formula; symmetry; case; method; near-Fermi-level density of states (DOS, window half-width ≈ 0.2 eV) [states/eV per atom]
HfTiCu3; P4/nmm; (100) surface, 9.5 Å film; DFT-LDA; 0.734